Computed values

* SrCaPd2 (P4/mmm): r²SCAN average net Bader charge per Sr atom 1.29 e, average net Bader charge per Ca atom 1.34 e, average net Bader charge per Pd atom -1.32 e
* alpha-VO(SO4) (P4/n): r2SCAN+U+rVV10 mean V spin magnetic moment including the spin polarization it induces 1 μB
* ScZrAu6 (Pmm2): r²SCAN bulk elastic modulus 147 GPa
* SrMoN3 (P1): r2SCAN shifted to the HSE06 gap refractive index in the long-wavelength limit 2.86, ion-clamped dielectric constant 8.16, n at 589 nm 3.07, Δn(λ → ∞) 0.412, refractive-index anisotropy at 589 nm 0.666, direct absorption onset at α = 1 μm⁻¹ 1.62 eV
* monoclinic C11H14BCoF4 (Cc, no. 9): r2SCAN+rVV10 average QTAIM atomic volume of Co 9.5 Å3, average QTAIM atomic volume of B 1.0 Å3, average QTAIM atomic volume of C 10.4 Å3, average QTAIM atomic volume of H 5.8 Å3, average QTAIM atomic volume of F 15.4 Å3
* Ni2Pd2Pt (Immm): r²SCAN L* value 86, CIELAB a* 1, yellowness (b*) 4, chroma C* 4
* hexagonal TaCoGa (P-62m, no. 189): r²SCAN spin contribution to the total magnetic moment with SOC 0.98 μB per formula unit
* tetragonal La2AuGa4Al3 (P-4m2, no. 115): r²SCAN L* value 83, CIELAB a* 0.00, yellowness (b*) 2, chroma C* 2
* monoclinic KCu3O2(AsO4)2 (C2/m, no. 12): r²SCAN effective mass of electrons 2.30 m_0
* Sc6Cu2In (Immm): r²SCAN d_NN(Cu–Cu) 2.40 angstrom, NN Sc–Cu separation 2.60 angstrom, NN Sc–In separation 2.93 angstrom
* tetragonal Sc2Co6B (I4/mmm, no. 139): r²SCAN magnetization M 0.00 μ_B/atom
* tetragonal Co6Ge2C (P4/mmm, no. 123): r²SCAN magnetization 0.54 T, spin polarization at the Fermi level -17 %
* monoclinic GaCrO3 (C2/c, no. 15): r2SCAN+U shifted to the HSE06 gap refractive index in the long-wavelength limit 1.97, ion-clamped dielectric constant 3.90, n at 589 nm 2.01, Δn(λ → ∞) 0.074, refractive-index anisotropy at 589 nm 0.079, Abbe number 37
* Rb3Ge2I7 (I4/mmm): r2SCAN+rVV10 energy above the convex hull 31 meV atom⁻¹, E_coh 2.73 eV/atom, mass per unit volume 4.24 g/cc, formation energy E_f calculated with spin–orbit coupling (SOC) -0.983 eV/atom
* tetragonal Ca2Cu3AgGa4 (P-4m2, no. 115): r²SCAN (remark: metallic, and in good metals electrons carry most of the heat) B/G ratio 2.97, compressional wave velocity 4.30 km/s, shear wave velocity 2.07 km/s, Debye velocity 2.33 km/s, Debye temperature (Θ_D) 264 K, amorphous limit of the lattice thermal conductivity 0.68 W/m·K
* tetragonal PbLa4Se3 (I4/mmm, no. 139): r2SCAN+rVV10 N(E_F) including spin-orbit coupling 0.41 per eV per atom
* trigonal BaOsTeO6 (P312, no. 149): r²SCAN energy above the convex hull 38 meV atom⁻¹, E_coh 4.93 eV/atom, mass per unit volume 6.50 g/cc, formation energy E_f calculated with spin–orbit coupling (SOC) -1.646 eV/atom
* cubic (H3O)SbF6 (I2_13, no. 199): r2SCAN+rVV10 absolute value of the nuclear quadrupole coupling constant of oxygen 9.66 MHz, position of the highest-frequency peak in the oxygen NQR spectrum 2.90 MHz, electric field gradient V_zz at H 2.97 ×10²¹ V/m², η_Q(H) 0.16, absolute value of the nuclear quadrupole coupling constant of hydrogen 0.205 MHz, position of the highest-frequency peak in the hydrogen NQR spectrum 0.162 MHz
* orthorhombic Rb2AgBr3 (Pnma, no. 62): r2SCAN+rVV10 11 component of the elastic stiffness tensor in Voigt notation 23.8 GPa, 12 component of the elastic stiffness tensor in Voigt notation 16.2 GPa, 13 component of the elastic stiffness tensor in Voigt notation 12.9 GPa, 22 component of the elastic stiffness tensor in Voigt notation 28.5 GPa, 23 component of the elastic stiffness tensor in Voigt notation 11.9 GPa, 33 component of the elastic stiffness tensor in Voigt notation 28.8 GPa
* orthorhombic La3Mg2Pd2Si4 (Immm, no. 71): r²SCAN Si 3p electron count per atom (filled states) 3.3, Si 3p-band center vs. E_F (occupied states) -2.37 eV
* triclinic Cu2V3W(PO4)6 (P1, no. 1): r2SCAN+U E_f -2.29 eV/atom
* monoclinic KNa3U2Se6 (C2/m, no. 12): r2SCAN+rVV10 shifted to the HSE06 gap refractive index in the long-wavelength limit 2.25, ion-clamped dielectric constant 5.07, n at 589 nm 2.39, Δn(λ → ∞) 0.188, refractive-index anisotropy at 589 nm 0.299, direct absorption onset at α = 1 μm⁻¹ 2.45 eV
* hexagonal CaPd2B (P6_222, no. 180): r²SCAN Pd 4d electron count per atom (filled states) 9.3, Pd 4d-band center vs. E_F (occupied states) -3.43 eV, B 2p electron count per atom (filled states) 2.5, B 2p-band center vs. E_F (occupied states) -3.43 eV
* cubic Sr3Ta4O12 (Im-3, no. 204): HSE06 calculated E_g (with SOC) 0.00 eV